Simulation summary

| Formula | Case | Theory | Remark | Result |
|---|---|---|---|---|
| clean Si(001)-(2×1) surface with Sb as the topmost atomic layer | reaction As (adatom) + Sb (top layer) → As (top layer) + Sb (adatom) (incorporation of an adatom), 2.36 nm² cell | HSE06-D3(BJ)//r²SCAN+rVV10 | not checked against measurements | incorporation energy (negative if favourable) -0.49 eV |
| non-crystalline In–Ga–Zn oxide with [In]:[Ga]:[Zn] = 3:1:2 | O atom (bonded to 3 In and 1 Zn at 2.04 to 2.25 Å), defect-free, quenched sample 2 | HSE06 on r²SCAN geometries | such values missed their lab check; a learned potential made the glass | quadrupole coupling C_Q of ¹⁷O -2.94 MHz |
| amorphous InGaZnO4 of low density (5.53 g/cm³) | Zn atom (bonded to 4 O; 2.98 Å from the defect) at an O vacancy holding two H (charge +2; as one H on metal and a hydroxyl; the missing O was bonded to 1 In and 2 Ga; nearest metals Ga at 1.7 Å, In at 2.2 Å, Ga at 2.5 Å, Zn at 3.0 Å and Ga at 3.5 Å) | DFT-r2SCAN | not checked against measurements; a learned potential made the glass; without the cell's charged background, about 0.2 eV higher per unit of positive charge; with the core hole its sign may differ | initial-state Zn 1s binding-energy shift (relative to its element's mean in the defect-free film) -0.16 eV; initial-state Zn 1s binding-energy shift (relative to the same atom without the defect) -0.08 eV |
| hydrogen interstitial defect in amorphous In-Ga-Zn oxide of metal composition In:Ga:Zn = 2:1:3 | 162-atom sample no. 6, Fermi level at the conduction band minimum, against ½H2 | HSE06 (relaxed in HSE06) | a learned potential made the glass; the activation energy is too high, to judge by measurements | lowest formation energy plus long-range migration barrier (charge +1) 0.12 eV |